Simulation summary

amorphous In-Ga-Zn oxide (In:Ga:Zn = 1:1:4), Zn atom (with a share of the trapped electrons; neighbours O at 1.92, 1.98 and 2.05 Å; nearest metal In at 2.58 Å; 2.47 Å from the defect) at interstitial H (charge -1; as a hydroxyl; nearest metals Zn at 2.4 Å, Zn at 2.5 Å, Ga at 2.5 Å, Ga at 2.8 Å and In at 3.2 Å) by DFT (r2SCAN) (remark: such values missed their lab check; a learned potential made the glass; it may ionize in a larger cell; metals trap two of the electrons, and in HSE06 such forms are almost never as stable as charge +1; includes a lasting rearrangement of the glass) => ⁶⁷Zn quadrupolar coupling constant C_Q 14.2 MHz, quadrupolar asymmetry parameter ηQ 0.64
scission of the Si–N bond in a corner Si(OH)-NH moiety of the Si4(NH)6 cage, a molecular model of silicon nitride with H substituents at the remaining corners, by aqueous F⁻, 3 further explicit waters, etchant at 1 mol/L, associative path by ωB97M-V/SMD//B3LYP-D4 (remark: this method missed its lab check; the change with temperature is unreliable; ωB97M-V's Si-N barriers are far below those from measured etch rates) => activation free energy at 80 °C (largest rise from the reactants or any earlier minimum) 64.5 kJ/mol, log10(k_Eyring/s⁻¹) per bond at 80 °C with 1 mol/L etchant 3.3
LaRh2Si2 (I4/mmm), r2SCAN structure by HSE06 + Boltzmann transport with a constant mean free path (remark: the same calculation in r2SCAN missed its lab check) => apparent Hall density at T = 295 K based on the magnitude of the average RH 4.38 ×10²² cm⁻³, carrier Hall mobility normalised to a mean free path of 1 nm at 295 K 0.801 cm2/V·s
hydrogenated amorphous silicon carbide (a-SiC:H, 42 at.% H, Si40C44H60 cell), reaction Si-C + H2O → Si-OH + H-C of one molecule with one Si-C bond, at one 1.9 Å bond picked for a low transition state, with the attacked Si bonded to 4 C, and the leaving C to 4 Si at angles of 86°, 121° and 122° to the bond by PBE0-D3(BJ) on r²SCAN+rVV10 geometries (remark: barely checked against measurements; the glass is a bond-switching model; probably about 0.2 eV too low, to judge by coupled cluster on molecules) => TS energy (relative to the isolated molecule and bare glass) 1.22 eV, activation energy relative to the molecule's lowest-energy state next to the bond 1.47 eV
RuOF3 on Ru(0001) by detailed balance with unit sticking on r²SCAN+rVV10//rev-vdW-DF2 (remark: the same calculation in rev-vdW-DF2 missed its lab check on binding energies) => base-10 logarithm of the desorption rate constant in s⁻¹ at 200 °C -35.0, base-10 logarithm of the desorption rate constant in s⁻¹ at 300 °C -25.6, base-10 logarithm of the desorption rate constant in s⁻¹ at 400 °C -19.1
the aqueous cleavage of the Si-O bond of Si(OSiH3)3-OH (a cluster model of SiO2) by F⁻ with NH4⁺, 3 further explicit waters, etchant at 1 mol/L, its parts already together, associative path by ωB97M-V/SMD//B3LYP-D4 (remark: this method missed its lab check; a structure keeps a stray imaginary mode) => TS2 electronic energy (H transfer, vs. free reactants) -14.8 kJ/mol
H2SO4-facilitated water attack on cluster-modeled SiO2 (Si(OSiH3)F2-OSiH3) with Si-O bond rupture in an aqueous medium, 3 further explicit waters, etchant at 1 mol/L, its parts already together, associative path by ωB97M-V/C-PCM//B3LYP-D4 (remark: this method missed its lab check) => relative Gibbs energy of the pre-reactive complex (25 °C, separated reactants as zero) 30.8 kJ/mol, free energy of the Si–O bond-forming transition state TS1 relative to the isolated reactants at 25 °C 57.5 kJ/mol, G_rel of the 1st intermediate (adduct, T = 25 °C, referenced to separated reactants) 53.9 kJ/mol, Gibbs free energy of TS2 (2 H transfers) relative to the separated reactants at 25 °C 57.1 kJ/mol, Gibbs free energy of the second intermediate (adduct) relative to the separated reactants at 25 °C 50.8 kJ/mol, ΔG(TS3, Si–O cleavage) vs. separated reactants at 25 °C 60.8 kJ/mol
ZrO2, tetragonal, S.G. P42/nmc, cation sites 3.12% Sc and 3.12% Ta, stress-free, one quasi-random Zr30ScTaO64 cell by r²SCAN+rVV10 => volume per cation 33.50 Å3
Ru-substituting Cl at the [001] symmetric tilt Σ5 (210) grain boundary in CsCl-type RuAl, substituting for Ru 2.1 Å from the boundary plane, one solute atom per 1.19 nm² by DFT (r2SCAN) (remark: not checked against measurements) => solute segregation energy, referenced to a substitutional site in bulk RuAl (negative values favour segregation) -0.15 eV
amorphous InGaZnO_x (In/Ga/Zn molar ratio 3/2/1), O atom (bonded to 1 In and 2 Ga; 2.70 Å from the defect) at an O vacancy (charge +2; the missing O was bonded to 2 In and 1 Ga; nearest metals In at 2.2 Å, Ga at 2.3 Å, In at 2.6 Å, In at 3.0 Å and Ga at 3.4 Å) by DFT (r2SCAN) (remark: such values missed their lab check; a learned potential made the glass) => nuclear quadrupole coupling constant C_Q of ¹⁷O 5.54 MHz, quadrupolar asymmetry parameter ηQ 0.57
Pca2_1 Hf0.5Zr0.5O2:(Gd,Si) with 6.25% Gd and 3.12% Si on the cation sublattice and 1.56% charge-compensating V_O on the O sublattice, stress-free, one quasi-random Zr15Hf14Gd2SiO63 cell, uniform polarization reversal with oxygen crossing the cation planes, through Pbcm by DFT (LDA) (remark: not checked against measurements) => energy barrier for polarization reversal 129.6 meV per formula unit, energy of the polarization-reversed state with respect to the starting state, for a fixed dopant arrangement 13.1 meV per formula unit, c-axis spontaneous polarization, half the polarization change on switching 71.0 μC cm⁻²
palladium segregated at the Cu(111)∥Ru(0001) coincidence interface, one solute atom per 0.72 nm², matched at 13:12 surface cells, rotated by 16.1°, Ru strained by -2.7% and -2.7% by DFT (r2SCAN) (remark: not checked against measurements; an idealized interface, with no sites tried inside the Ru) => ΔE_seg for the most stable segregation site, bulk Cu substitutional reference (negative = attractive) 0.03 eV
CO on the Ge(100)-(2×1):Cl surface, one Cl on every dimer atom, coverage 0.78 per nm², intact by RPBE-D3//r²SCAN+rVV10 (remark: not checked against measurements) => ΔE_ads (negative means binding) -0.10 eV
dimerized Si0.5Ge0.5(100) (2×1) with one Cl adsorbed on every dimer atom, recoil ejection of Cl from the surface, kick along the outward normal to the Cl atom, which has 1 Cl-Si bond to the surface and lies 0.11 Å below the highest atom, 1.22 nm² cell at 0 K by DFT (r2SCAN) => Cl–Si bond length to the surface before the recoil 2.04 Å, Bader effective charge of the struck chlorine atom before momentum transfer -0.73 e
reaction Ni(CH2CHCH2)(Cp)* + H* → Ni(Cp)* + CH3CHCH2* on Ni-terminated δ-Ni2Si(100) (axes b < a < c) by RPBE//rev-vdW-DF2 (remark: this method puts whole depositions too far uphill) => surface reaction energy ΔE, each adsorbate in its own cell -0.97 eV
O2 adsorbed on Al-terminated γ-TiAl(110) by detailed balance with unit sticking on rev-vdW-DF2 (remark: this method missed its lab check on binding energies; a stray imaginary mode, so a lower structure may lie near; some starts fell apart, so it may be short-lived) => base-10 logarithm of the desorption rate constant in s⁻¹ at 200 °C -5.2, base-10 logarithm of the desorption rate constant in s⁻¹ at 300 °C -1.6, base-10 logarithm of the desorption rate constant in s⁻¹ at 400 °C 0.9